First-principles data

| crystal | symmetry | method | remark | E_f [eV atom⁻¹] | expt. |
|---|---|---|---|---|---|
| Na2CdGeO4 | I-4 | HSE06 | doubtful: it includes the strain energy of another functional's geometry | -1.64 | - |
| AgIn₂Ni | Imm2 | HSE06 | doubtful: it includes the strain energy of another functional's geometry | -0.08 | - |
| S₄Se₂Sn₂Ta | C2/m | mBEEF | doubtful: it includes the strain energy of another functional's geometry | -0.51 | - |
| rocksalt CrN | Fm3̄m | PET-OMat-S (machine-learned potential) | not the ground state | -0.44 | formation enthalpy -123 kJ/mol (298 K) |
| Ti2Ge | I4/mcm | r2SCAN | - | -0.62 | - |
| Al₄Rh₂Ru₄TaTi | I4mm | LAK | doubtful: it includes the strain energy of another functional's geometry | -0.88 | - |
| Al₃BaZn | I4̄m2 | r2SCAN+SOC | doubtful: it includes the strain energy of another functional's geometry | -0.26 | - |
| Na4SnSe4 | P-421c | HSE06 | doubtful: it includes the strain energy of another functional's geometry | -1.03 | - |
| Al₆Co₄Cu₄IrPt | Fmm2 | LDA | doubtful: it includes the strain energy of another functional's geometry | -0.42 | - |
| Pd₃Se₂ | R32 | PBEsol | - | -0.30 | - |
| ScInW2O8 | P-3m1 | LDA | - | -2.57 | - |
| Hf₂NbS₈Zr | Pm | r2SCAN+D3(BJ) | - | -1.70 | - |
| BP₂Ti₆ | P6̄2m | HSE06 | doubtful: it includes the strain energy of another functional's geometry | -1.07 | - |
| MoO₆Sn₂ | P4₂/mnm | r2SCAN | - | -1.88 | - |
| ZrPtGe | Pnma | r2SCAN | - | -1.08 | - |
| Ga₃NbZr₄ | I4/mcm | PBEsol | - | -0.55 | - |